First-principles data

At the LAK level, Nb$_{2}$MoRu (space group P4/mmm) shows a N(E) within ~0.2 eV of E$_{F}$ of 0.336 states/eV per atom and an average Fermi velocity of 6.712 10⁵ m/s. At the r2SCAN level, NiAgTe (space group F-43m) shows an average volume per atom of 18.9 Å3/atom. According to r2SCAN, InAlPAs (space group R3m) (ε$_{biax}$ = +0.5% in the (0001) plane) has an out-of-plane strain ε$_{⊥}$ for the (0001) orientation of -0.263 %. At the PBEsol level, W$_{3}$VC$_{2}$Si$_{2}$ (space group P3m1) (at the lattice parameters of W$_{3}$TiC$_{2}$Si$_{2}$) shows a N(E) within ~0.2 eV of E$_{F}$ of 0.576 states/eV per atom. At the PBEsol level, Ga$_{2}$SiSe (space group I-42d) (ε$_{biax}$ = -1% in the (100) plane) (remark: doubtful) shows a mean clamped-ion dielectric constant of 13.17 and a long-wavelength refractive index n$_{∞}$ averaged over polarisation directions of 3.629. At the vdW-DF3-opt2 level, Be$_{3}$HgS$_{4}$ (space group P-43m) shows a calculated bandgap energy of 2.22 eV. At the mBEEF level, MgZrTiO$_{5}$ (space group Cmc2$_{1}$) shows an average volume per atom of 12.4 Å3/atom. According to r2SCAN, K$_{2}$Li$_{4}$BiAs (space group Pmm2) has a calculated bandgap energy of 0.76 eV. At the r2SCAN level, Mn3CoRu5Bi3 (space group Imm2) shows an avg. distance from Co to its 8 NNs of 2.706 angstrom. According to LDA, NiGaAs (space group F-43m) has a N(E) within ~0.2 eV of E$_{F}$ of 0.321 states/eV per atom and an average Fermi velocity of 7.073 10⁵ m/s. According to PBEsol, ScHfC$_{2}$ (space group P6$_{3}$/mmc) has a compression modulus of 198 GPa. According to r2SCAN, InAlPSb (space group P-4m2) (remark: without LO-TO splitting) has a highest-frequency Γ mode without LO–TO splitting of 380 cm⁻¹. According to PBEsol, Ca$_{2}$MgN$_{2}$ (space group C2/m) (remark: without LO-TO splitting) has a highest-frequency Γ mode without LO–TO splitting of 558 cm⁻¹. According to LDA, Bi$_{2}$TeO$_{6}$ (space group Ccce) (remark: doubtful: it includes the strain energy of another functional's geometry) has a ΔH$_{f}$ of -1.42 eV per atom. According to r2SCAN, HfIr$_{2}$In (space group Fm-3m) has a ΔH$_{f}$ of -0.70 eV per atom. At the rVV10 level, Bi$_{3}$AsSe$_{6}$ (space group R3m) (ε$_{biax}$ = -1% in the (0001) plane) (remark: doubtful: the gap is so narrow that the bands may be crossed or inverted) shows a calculated direct band gap of 0.130 eV. At the PBEsol level, Rh$_{2}$Co$_{3}$Ni (space group C2/m) ([001] axis strained uniaxially by +1%) shows an average volume per atom of 11.7 Å3/atom. According to r2SCAN, TiGeSi$_{2}$O$_{8}$ (space group Immm) (ε$_{biax}$ = -1.6% in the (001) plane) has a maximum first-shell bond length around germanium of 1.956 angstrom and an out-of-plane strain ε$_{⊥}$ for the (001) orientation of 0.393 %. At the HSE06 level, hexagonal LiIO$_{3}$ (at 5 GPa) shows a calculated direct band gap of 4.869 eV. At the r2SCAN level, Ba$_{3}$P$_{2}$O$_{8}$ (space group R-3m) shows a static k value of 13.7. At the r2SCAN level, Ag$_{3}$PdAuSn (space group P1) shows a N(E) within ~0.4 eV of E$_{F}$ of 0.295 states/eV per atom and a highest Γ-point phonon frequency of the simulation cell of 157.5 cm⁻¹. According to PBE0, Al$_{6}$C$_{3}$TeS$_{2}$ (space group C2) has an average volume per atom of 16.2 Å3/atom. At the r2SCAN level, V$_{2}$SiMoC$_{4}$ (space group P3m1) (ε$_{biax}$ = -1.5% in the (0001) plane) shows an out-of-plane strain ε$_{⊥}$ for the (0001) orientation of 1.383 %. According to OFR2, In$_{7}$Sn$_{2}$ (space group P-31m) has an average volume per atom of 25.8 Å3/atom. At the r2SCAN level, Cd$_{3}$ZnTe$_{4}$ (space group Amm2) (+3% strain along the [100] axis, no transverse cell relaxation) shows a min. optical phonon freq. at Γ (imag. as negative) of 31.68 cm⁻¹. According to RPA@r2SCAN, PdPtIn$_{2}$ (space group Fm-3m) has a ΔH$_{f}$ of -0.57 eV per atom. At the r2SCAN level, Ag$_{2}$CuSnS$_{4}$ (space group Fmm2) shows a N(E) within ~0.4 eV of E$_{F}$ of 0.528 states/eV per atom, a Voigt–Reuss–Hill shear modulus of 16.78 GPa, a VRH Young's modulus of 46.38 GPa, a highest Γ-point phonon frequency of the simulation cell of 321.8 cm⁻¹, an isotropic Poisson ratio (VRH) of 0.382 and a speed of sound (longitudinal, polycrystalline) of 4.219 km/s. According to LDA, MgHgZn$_{2}$Te$_{4}$ (space group P-4m2) (at the lattice parameters of CdHgZn$_{2}$Te$_{4}$) has a calculated bandgap energy of 0.50 eV. At the mBEEF level, RbLiZnSe$_{2}$ (space group I-4m2) shows a calculated bandgap energy of 2.61 eV. According to r2SCAN, Mg$_{2}$SiTe$_{4}$ (space group I-42m) (remark: without LO-TO splitting) has a highest-frequency Γ mode without LO–TO splitting of 365 cm⁻¹. At the DD-PBE0 level, Li4CuNI2 (space group Immm) shows a calculated direct band gap of 2.984 eV. At the r2SCAN level, Ta5Co (space group Cmmm) shows a min. optical phonon freq. at Γ (imag. as negative) of 110.8 cm⁻¹.